Calculated properties

MnIrCoSn (No. 216), +2% uniaxial strain along [110], other dimensions held; CHGNet 0.3.0 (machine-learned potential); energy difference ΔE with respect to the unstrained lattice: 3.143 meV per atom; uniaxial normal stress (compression negative): 3.149 GPa
Pt5PbP (No. 123), +1.2% biaxial strain in the (110) plane; PET-OMat-S (machine-learned potential); energy difference ΔE with respect to the unstrained lattice: 4.333 meV per atom; direction-averaged in-plane stress σip (positive for tension): 3.374 GPa
In2Ga2PSb3 (No. 156), -2.4% biaxial strain in the (0001) plane, other dimensions held; r2SCAN; energy difference ΔE with respect to the unstrained lattice: 13.84 meV per atom; direction-averaged in-plane stress σip (positive for tension): -3.216 GPa
SrCaAg2AsP (No. 164), +3% biaxial strain in the (0001) plane, other dimensions held; SevenNet-0 (machine-learned potential); energy difference ΔE with respect to the unstrained lattice: 20.23 meV per atom; direction-averaged in-plane stress σip (positive for tension): 4.314 GPa
CuBC4N4 (No. 215), +2% biaxial strain in the (110) plane, other dimensions held; TM; energy difference ΔE with respect to the unstrained lattice: 4.549 meV per atom; direction-averaged in-plane stress σip (positive for tension): 2.514 GPa
rock-salt ZnS (Fm-3m), -0.8% biaxial strain in the (001) plane; PET-OMat-S (machine-learned potential); energy difference ΔE with respect to the unstrained lattice: 0.921 meV per atom; direction-averaged in-plane stress σip (positive for tension): -1.098 GPa
alpha2-Ti3Al, +5.4% shear strain between [1-100] and [0001]; SevenNet-0 (machine-learned potential); energy difference ΔE with respect to the unstrained lattice: 3.234 meV per atom; shear stress τ: 1.149 GPa
NbNiSi3 (No. 65), +1.6% uniaxial strain along [001]; SevenNet-l3i5 (machine-learned potential); energy difference ΔE with respect to the unstrained lattice: 1.366 meV per atom; uniaxial normal stress (compression negative): 1.944 GPa